PbCa3 (Pm-3m) by DFT (PBE) -> formation energy -0.4 eV/atom
GaAl2As3 (P3m1) by r2SCAN meta-GGA -> formation energy -0.6 eV/atom
SnInAuPd2 (P3m1) by DFT (PBE) (remark: doubtful: it includes the strain energy of another functional's geometry) -> formation energy -0.3 eV/atom
Al3NiPtRh (P4mm) by DFT (PBEsol) -> formation energy -0.9 eV/atom
LiAg7 (Fm-3m) by r2SCAN meta-GGA -> formation energy -0.1 eV/atom
CoBe5 (F-43m) by DFT-LDA -> formation energy -0.2 eV/atom
Sc3HfB8 (P6/mmm) by DFT (PBEsol) -> formation energy -0.9 eV/atom
W2IrCu (Pmm2) by r2SCAN meta-GGA -> formation energy 0.0 eV/atom
AlNb (P-3m1) by SevenNet-l3i5 (machine-learned potential) -> formation energy 0.0 eV/atom
ordered Cd0.5Mg0.5S0.5Se0.5 (R3m) by PW91 -> formation energy -1.0 eV/atom
AlIn2P3 (I-4m2) by DFT (PBE) -> formation energy -0.4 eV/atom
InGaO2 (R-3m) by DFT (PBEsol) -> formation energy -1.5 eV/atom